Simulation summary

compound & symmetry & system & method & surface energy [J m⁻²] \\
\hline
Dy$_{2}$Mg$_{2}$NiCuBi$_{4}$(01$\bar{1}$8) surface & R3m & spin-restricted & r²SCAN+rVV10 & 0.92 \\
Nb$_{2}$IrB$_{3}$(0001) surface & P$\bar{3}$m1 & - & r2SCAN & 1.50 \\
Ga$_{38}$As$_{33}$(10$\bar{1}$0) surface & P31m & - & r²SCAN+rVV10 & 0.74 \\
beta-Al$_{2}$Te$_{3}$(001) surface & - & - & r²SCAN+rVV10 & 0.12 \\
YNiSn3 & Cmmm & (110) surface, no spin & r2SCAN & 0.80 \\
BaWS$_{4}$(100) surface & I4$_{1}$/acd & - & r²SCAN+rVV10 & 0.33 \\
Cd$_{2}$Re$_{2}$O$_{7}$(331) surface & Fd$\bar{3}$m & - & r²SCAN+rVV10 & 1.33 \\
GaAl4N5 & Cmc21 & (010) surface & r2SCAN & 2.30 \\
CoNi$_{7}$Si$_{8}$(1$\bar{1}$0) surface & P$\bar{1}$ & spin-restricted & r2SCAN & 1.95 \\
Nd$_{6}$CuW$_{2}$O$_{13}$Cl$_{5}$(1$\bar{1}$0) surface & P$\bar{1}$ & - & r²SCAN+rVV10 & 0.81 \\
Cs$_{5}$RbPtTe$_{2}$(001) surface & Pnma & - & r²SCAN+rVV10 & 0.27 \\
Lu$_{2}$CdSe$_{4}$(110) surface & Pnma & - & r²SCAN+rVV10 & 0.77 \\